Calculated properties

r2SCAN gives Al3 Pd1 Sc2 [R-3m] a spectral extent of optical hyperbolicity of 0.00 eV and an avg. Im ε_inter for λ from 800 to 2500 nm of 35. r2SCAN gives Al1 Ce5 [P6/mmm] a spectral extent of optical hyperbolicity of 0.00 eV and an avg. Im ε_inter for λ from 800 to 2500 nm of 62. r2SCAN predicts that Co1 Fe1 Hf1 [Imma] has a spectral extent of optical hyperbolicity of 0.00 eV and an avg. Im ε_inter for λ from 800 to 2500 nm of 38. r2SCAN+rVV10 predicts that Ba8 Bi4 O3 [I4/mmm] has a spectral extent of optical hyperbolicity of 0.12 eV and an avg. Im ε_inter for λ from 800 to 2500 nm of 4.9. r2SCAN predicts that Ta4 Ti1 W5 [P4/mmm] has a spectral extent of optical hyperbolicity of 0.00 eV and an avg. Im ε_inter for λ from 800 to 2500 nm of 22. r2SCAN predicts that Sc2Pd4GaSi [Amm2] has a spectral extent of optical hyperbolicity of 0.00 eV and an avg. Im ε_inter for λ from 800 to 2500 nm of 31. r2SCAN gives Ge2 Li2 Rh1 [R-3m] a spectral extent of optical hyperbolicity of 0.00 eV and an avg. Im ε_inter for λ from 800 to 2500 nm of 12. r2SCAN predicts that Y3Ru2Cu [P4/mmm] has a spectral extent of optical hyperbolicity of 0.00 eV and an avg. Im ε_inter for λ from 800 to 2500 nm of 35. r2SCAN gives B4 Nb1 Zr1 [P6/mmm] a spectral extent of optical hyperbolicity of 0.00 eV and an avg. Im ε_inter for λ from 800 to 2500 nm of 27. r2SCAN predicts that Ga4 Sr3 [Cmcm] has a spectral extent of optical hyperbolicity of 0.00 eV and an avg. Im ε_inter for λ from 800 to 2500 nm of 34. r2SCAN predicts that Al1 Ni7 Si2 [I4/mmm] has a spectral extent of optical hyperbolicity of 0.00 eV and an avg. Im ε_inter for λ from 800 to 2500 nm of 55. r2SCAN gives Al1 C2 Ta4 Zn1 [P-6m2] a spectral extent of optical hyperbolicity of 0.00 eV and an avg. Im ε_inter for λ from 800 to 2500 nm of 31. r2SCAN+rVV10 predicts that NiAu2Sb6 [P-31m] has a spectral extent of optical hyperbolicity of 0.00 eV and an avg. Im ε_inter for λ from 800 to 2500 nm of 63. r2SCAN gives Sc6PdTe2 [P-62m] a spectral extent of optical hyperbolicity of 0.00 eV and an avg. Im ε_inter for λ from 800 to 2500 nm of 31. r2SCAN predicts that Al4 Pt4 Sr3 [Cmcm] has a spectral extent of optical hyperbolicity of 0.00 eV and an avg. Im ε_inter for λ from 800 to 2500 nm of 43. r2SCAN gives Ba2 Ga3 Sn1 Zn4 [P-4m2] a spectral extent of optical hyperbolicity of 0.00 eV and an avg. Im ε_inter for λ from 800 to 2500 nm of 24.